Simulation summary

B1WC gives Ca2NbN3 (space group C2/c, no. 15) ((010) in-plane biaxial strain of -1%) a calculated lowest direct bandgap of 3.527 eV.
DSH predicts that CO2 (space group R-3c, no. 167) (P = 3 GPa) has a calculated lowest direct bandgap of 12.06 eV.